r2SCAN, against HSE06's band edges predicts that silver in an interstitial position in alpha-Bi2Mo3O12 has an E_C − E_D of 0.44 eV, an acceptor CTL w.r.t. VBM of 3.25 eV and an ionisation energy of the defect's deepest level with respect to the closer band edge of 0.62 eV.

HSE06 predicts that Mg7Al22O40 (Cm, No. 8) has a ΔE_f of -3.1 eV/atom.

r²SCAN gives Th2C (Fd-3m, No. 227) a theoretical bandgap of 0.0 eV.

r2SCAN+rVV10 predicts that the (0 1 -1) surface of SrBiVO5 (P-1, No. 2) has a surface energy of 0.7 J/m^2.